Task: estimate the PBEsol result for HfVSiGe (Cm).
Answer: density of states within about 0.4 eV of the Fermi energy 0.726 states/eV per atom

Q: What does HSE06 give for rock-salt BaO?
A: The theoretical direct gap Eg,dir is 3.346 eV.
In the lab, it shows a smallest direct gap of 3.98 eV (NaCl type, single crystal, 2 K, direct gap at X point).

Task: estimate the PBEsol result for SnHfO4 (P-421m) (+3% uniaxial strain along [110]).
Answer: harmonic average of the effective mass of holes over crystal directions 1.732 mₑ, E(ε) − E(0) 11.34 meV per atom and σ (uniaxial, tension positive) 9.966 GPa

Q: What does revPBE give for HgSnSTe (P4/mmm)?
A: The density of states within about 0.2 eV of the Fermi energy is 0.248 states/eV per atom and the mean Fermi speed is 7.546 10⁵ m/s.